DFT results

Within PET-OMAD-S (machine-learned potential), a neutral Ge vacancy (site 3 of 4) in Sn3SiGe4 (space group P3m1) (32-atom cell, from the pure elements) is found to have an energy of formation of 1.67 eV.
A neutral Re-on-Mo antisite (site 1 of 2) in WMo2ReS8 (space group Pmm2) (24-atom cell, from the pure elements) was studied in PBE+D3(BJ), where its energy of formation equals 1.58 eV.
Within SevenNet-0+D3(BJ) (machine-learned potential), a neutral La vacancy in La3AgGeS7 (space group P63) (24-atom cell, from the pure elements) is found to have an energy of formation of 8.44 eV.
Within PBE+D3(BJ), the neutral W vacancy (next to 3 S and 3 Se) in ordered WS₀.₅Se₁.₅ (space group P3m1) (relative to the pure elements, supercell of 24 atoms) is found to have an energy of formation of 5.33 eV.